First-principles data

We ran GFN1-xTB (tight binding) on SnSi4Ge5 in Imm2 (+4.5% shear strain between [001] and [100]) and found that its strain-induced change in total energy is 6.470 meV per atom and its shear component of the stress tensor is 1.926 GPa.